Crystal	Space group	System	Theory	Result	measured
C12H24CdN10O10	P-1, no. 2	-	r2SCAN+rVV10	mean Cd Bader volume 14.7 Å^3; mean C Bader volume 6.9 Å^3; mean O Bader volume 17.7 Å^3; mean N Bader volume 12.3 Å^3; mean H Bader volume 3.8 Å^3	-
InAlSeS2	Cmc2_1, no. 36	-	r2SCAN+rVV10 shifted to the HSE06 gap	calculated blueshift of the absorption onset from the bandgap 0.24 eV; lowest photon energy with direct absorption coefficient α_dir ≥ 10 μm⁻¹ 3.33 eV; direct-transition absorption coefficient α(589 nm) 0.00 per μm; theoretical maximum power conversion efficiency of a 0.5 μm thick solar cell from direct absorption 7.0 %	-
Co6AlGe	P4/mmm, no. 123	-	DFT (r2SCAN)	dNN(Co–Co) 2.44 Å; Co–Ge nearest-neighbor distance 2.44 Å; Co–Al nearest-neighbor distance 2.46 Å	-
Li2NpCl6	P4_2/mnm, no. 136	-	DFT (r2SCAN)	ab-plane hole mass 23 m_0; hole mass parallel to the c-axis 7.0 m_0	-
Sc5Sb3N	P6_3/mcm, no. 193	-	DFT (r2SCAN)	modulus of rigidity 50.6 GPa; E 127 GPa; Poisson's ratio 0.26; D_calc 5.58 g cm⁻³; bulk modulus (K) 86.7 GPa; universal elastic anisotropy index 0.07	-
Cs2KMg2H7	I4/mmm, no. 139	-	DFT (r2SCAN)	r2SCAN Eg w/o SOC 3.77 eV	-
Cs6H5I	C2/m, no. 12	-	r2SCAN+rVV10	electron effective mass 1.40 m_0	-
TaWMo2	Immm, no. 71	-	DFT (r2SCAN)	Ta 5d PDOS per atom integrated over occupied states 3.9; band center ε_5d − EF of occupied Ta states -2.50 eV; W 5d PDOS per atom integrated over occupied states 4.9; band center ε_5d − EF of occupied W states -2.59 eV; Mo 4d PDOS per atom integrated over occupied states 5.2; band center ε_4d − EF of occupied Mo states -2.60 eV	-
AgAsSe2	R-3m, no. 166	-	r2SCAN shifted to the HSE06 gap	n∞ 5.12; high-frequency relative permittivity 26.2; refractive index n (λ = 589 nm) 6.54; birefringence Δn at long wavelengths 0.741; birefringence at 589 nm 0.099; lowest photon energy with direct absorption coefficient α_dir ≥ 1 μm⁻¹ 1.23 eV	-
SrPb3Br8	R-3m, no. 166	-	hybrid DFT (HSE06)	calculated bandgap 3.66 eV	-
Au4Ga3Sb3	P3m1	-	DFT (r2SCAN)	ε′(633 nm) -19; imaginary dielectric function ε2(633 nm) 27	-
CaYS2	R-3m, no. 166	-	DFT (r2SCAN)	C11 146 GPa; C12 38.0 GPa; C13 53.0 GPa; C33 130 GPa; C44 67.5 GPa; C14 21.7 GPa	-
C32H32Br2N4Pd	P-1	-	r2SCAN + spin-orbit coupling	spin splitting ΔEVB 0.00 meV; k-linear spin-splitting coefficient of the valence band 0.00 eV Å; conduction-band spin splitting 0.00 meV; spin-splitting coefficient α for conduction electrons 0.00 eV Å	-
La3Ni2Rh2As4	P-3m1, no. 164	-	DFT (r2SCAN)	average interband ε₂ between 800 and 2500 nm 22	-
wurtzite BeTe	P63mc	-	r2SCAN shifted to the HSE06 gap	ordinary refractive index at 589 nm 2.73; n (E ∥ c, λ = 589 nm) 2.77	BeTe (F-43m): refractive index 2.65 (at 589 nm)
La8Cu2Zn	C2/m, no. 12	-	DFT (r2SCAN)	imaginary part of the interband dielectric function at 3 eV 8.2; imaginary part of the interband dielectric function at 5 eV 4.6	-
Ba2CaReO6	Fm-3m	-	DFT (r2SCAN)	magnetisation μ0M 0.079 T; degree of spin polarisation at the Fermi energy 99 %	-
ordered Sr1.5Ca0.5NiWO6	P1, no. 1	-	r2SCAN+U	volume 12.1 Å³/atom	-
C5H12BaCl2O11P2	C2/m, no. 12	-	r2SCAN+rVV10	D_calc 2.33 g cm⁻³	-
ordered Ba0.5Ca1.5Zn	C2/m, no. 12	-	DFT (r2SCAN)	ΔHf -0.13 eV per atom	-
TaCoGe	F-43m, no. 216	-	DFT (r2SCAN)	volume 15.1 Å³/atom	-
RbNa2UBr6	R3, no. 146	-	r2SCAN+U shifted to the HSE06 gap	n∞ 1.73; high-frequency relative permittivity 2.99; refractive index n (λ = 589 nm) 1.77; birefringence Δn at long wavelengths 0.001; birefringence at 589 nm 0.001; V-number 20	-
LaVSe3	Pnma, no. 62	-	DFT (r2SCAN)	La 5d PDOS per atom integrated over occupied states 1.8; La 4f PDOS per atom integrated over occupied states 0.2; VBM-referenced center of mass of the occupied La 4f partial DOS -2.04 eV; V 3d PDOS per atom integrated over occupied states 3.7; VBM-referenced center of mass of the occupied V 3d partial DOS -1.93 eV; Se 4p PDOS per atom integrated over occupied states 4.6	-
Y2PtN2	I4/mmm	-	hybrid DFT (HSE06)	calculated band-gap energy (incl. SOC) 0.00 eV	-
BaYCl5	C2/c, no. 15	-	hybrid DFT (HSE06)	calculated smallest direct gap 5.60 eV; calculated band-gap energy (incl. SOC) 5.57 eV	-
Au6Ga2Al	C2/m, no. 12	-	DFT (r2SCAN)	mean Au Bader volume 21.2 Å^3; mean Ga Bader volume 13.3 Å^3; mean Al Bader volume 6.8 Å^3	-
Bi2NiSnO6	P2_1/c, no. 14	-	hybrid DFT (HSE06)	calculated bandgap 3.79 eV	-
C18H12N4O4	P-1, no. 2	-	r2SCAN+rVV10	conduction-band density-of-states effective mass 7.8 m_0; Nc at 300 K 5.4e+20 cm^-3; splitting between the lowest and second-lowest conduction bands 0.01 eV; valence-band hole effective mass 6.2 m_0; m*_DOS,h 6.8 m_0; hole effective density of states (Nv) at 300 K 4.5e+20 cm^-3	-
YAu	Pnma, no. 62	-	DFT (r2SCAN)	electronic DOS at the Fermi energy 0.85 per eV per atom	-
Na3Sc3ZrTe8	R-3m, no. 166	-	r2SCAN+rVV10	mean Na Bader volume 9.9 Å^3; mean Sc Bader volume 11.8 Å^3; mean Zr Bader volume 15.2 Å^3; mean Te Bader volume 45.8 Å^3	-
Y3Sb	P42/n	121Sb Mössbauer spectrum	r2SCAN+rVV10	Sb IS vs. InSb 1.91 mm/s	-
Y4RuZn3	Pmmm, no. 47	-	DFT (r2SCAN)	C44 21.3 GPa; C55 47.9 GPa; C66 48.6 GPa	-